With HSE06, we obtain for B on Zn's site in wurtzite ZnO in P63mc (remark: further charges may be stable) a (0/+1) CTL below the CBM of 0.03 eV.
With r2SCAN with HSE06 band edges, we obtain for Si on V's site in CaBi6V4O20 in P-1 (site 2i at 0.34 0.38 0.25) (remark: further charges may be stable) a zero-phonon transition energy for electron capture by the q = 0 defect of 3.42 eV, a structural relaxation energy after a defect of charge 0 captures an electron of 1.13 eV, a mean phonon energy of the q → q − 1 electron-capture transition with q = 0 of 55 meV, a Huang–Rhys factor (lower bound) for electron capture in the 0 charge state of 20.7, a classical activation energy for non-radiative electron capture by a centre of charge 0 of 1.16 eV and an emission maximum assuming radiative electron capture by a center of charge 0 of 2.29 eV.
With r2SCAN with HSE06 band edges, we obtain for Ge on In's site in MgZrIrIn in F-43m a (0/+1) CTL above the VBM of 1.09 eV and a (0/+1) CTL below the CBM of 0.01 eV.
Calculations on FrHg2F7 in Cmmm with r2SCAN+rVV10 yield an exfoliation energy of 40.9 meV/Å², a per-atom exfoliation energy of 114 meV per atom, an exfoliation energy without layer relaxation of 51.4 meV/Å², a single-layer electronic density of states at the Fermi energy of 0.23 per eV per atom and a work function of the layer of 7.47 eV.
Calculations on the (101) surface plane of BaRh2Ge2 in I4/mmm (half a layer of Ba termination above Rh) with r²SCAN yield a surface formation energy of 1.27 J/m2.
With r²SCAN, we obtain for the (131) surface plane of Ti2S3 in C2/m (Ti2S3 termination above Ti2S3) a work function φ of 4.50 eV.
With r²SCAN, we obtain for the (101) surface plane of CoPdP in P4/nmm (Pd termination above Co) a work function φ of 4.71 eV.
With r2SCAN with HSE06 band edges, we obtain for the point defect Vac(Sb) in Sr3SbBO3 in P63/mmc (in the growth limit that most favours this defect) a defect formation energy ΔH_D,q (q = +2, E_F = E_V) of -0.80 eV, a defect formation energy ΔH_D,q (q = +1, E_F = E_V) of 0.03 eV, a defect formation energy ΔH_D,q (q = 0, E_F = E_V) of 2.44 eV and a defect formation energy ΔH_D,q (q = -1, E_F = E_V) of 5.21 eV.
With r²SCAN, we obtain for the Cu(i)–C(Si) pair in Si (remark: C_Si–Cu_i(0) is lower with its parts further apart) a metastable (0/+1) CTL above the VBM of 0.63 eV.
With DD-RSH-CAM, we obtain for the point defect Br(Se) in PtSnSe in Pca21 (remark: further charges may be stable) a (0/+1) CTL above the VBM of 0.46 eV and a (0/+1) CTL below the CBM of 0.00 eV.
Calculations on the (102) surface plane of ThPSe in P4/nmm (ThP termination above 2 Se) with r²SCAN yield a surface relaxation Δz of the outer P atoms (relative to the slab center, outward positive) of -0.20 Å and a surface relaxation Δz of the outer Th atoms (relative to the slab center, outward positive) of -0.44 Å.
Calculations on the point defect F(Te) in Ag2InAlTe4 in I-4 with HSE06 (remark: further charges may be stable) yield a (−1/+1) CTL above the VBM of 0.81 eV and a (−1/+1) CTL below the CBM of 0.71 eV.
Calculations on the O(i)–Cl(O) pair in monoclinic ZrO2 in P21/c with HSE06 (remark: Cl_O–O_i(+5) has rearranged away from the named sites; the host may rearrange around Cl_O–O_i(+5); Cl_O–O_i(+5) may not be converged; the host may rearrange around Cl_O(+3)) yield an association energy (energy released on pairing) for Cl(O)⁺³ + O(i)⁺² → (Cl(O)–O(i))⁺⁵ of 0.05 eV.
With r2SCAN+rVV10, we obtain for La6C2N in C2/m a formation energy of -0.50 eV/atom.
Calculations on the (110) surface plane of cubic double perovskite Sr2MgWO6 (2 O termination above Sr2MgWO2) with r²SCAN yield an E_SS − E_V (filled surface states) of 0.33 eV and an isotropic part of the surface stress tensor (positive for tension) of 0.1 N/m.
Calculations on the (01-1) surface plane of MgV4O10 in P-1 (VO termination above O, from the bulk band edges) with r2SCAN+U yield an ionization energy of 6.68 eV.
Calculations on Ca2GeBr6 in P-31m with r2SCAN+rVV10 yield a mean atomic volume of 31.2 Å3/atom.
With r2SCAN+rVV10, we obtain for the (010) surface plane of Ba7Ga4Sb9 in Pmmn (Ba termination above Sb and 2 Sb) a surface formation energy of 0.60 J/m2.
Calculations on the (001) surface plane of BaWO4-II (O termination above 2 O) with r²SCAN yield a surface relaxation Δz of the outer O atoms (relative to the slab center, outward positive) of -0.05 Å.
With r²SCAN, we obtain for the neutral point defect Vac(Cd) in Mg30CdZnO32 in P4/mmm (Cd-rich growth conditions) an E_f of 3.16 eV.
With r2SCAN with HSE06 band edges, we obtain for the point defect Vac(Be) in zinc blende BeSe (remark: further charges may be stable) a (−2/−1) CTL above the VBM of 1.73 eV and a (−2/−1) CTL below the CBM of 1.76 eV.
Calculations on a vacancy of Ca next to interstitial H in CaF2 in Fm-3m with HSE06 (remark: v_Ca–H_i(-3) may not be converged) yield a total spin moment for q = -3 of 0 Bohr magnetons.
With r²SCAN, we obtain for the (11-1) surface plane of YCu2O4 in C2/c (O termination above YO) a work function φ of 4.61 eV.
With r²SCAN, we obtain for cubic LaTiO3 in Pm-3m a shortest Ti–O bond length of 1.97 Å and a shortest La–O bond length of 2.78 Å.